First-principles data

| formula | space group | system | method | energy above the competing phase assemblage with the Perdew-Burke-Ernzerhof functional [meV/atom] |
|---|---|---|---|---|
| HfMo8Ga | R-3m | compare: mixture | PBE against the same mixture | 71 |
| BiSn₂Te₂ | R3m | compare: mixture | PBE against the same mixture | 149 |
| NaCo(CO₃)₂ | R3̄ | compare: mixture | PBE against the same mixture | 16 |
| Na₂AlSi | P4/nmm | compare: mixture | PBE against the same mixture | 23 |
| LuAl₂Si₂ | P3̄m1 | compare: mixture | PBE against the same mixture | 32 |
| Sr₂Pd₂GeP | P6̄m2 | compare: mixture | PBE against the same mixture | 36 |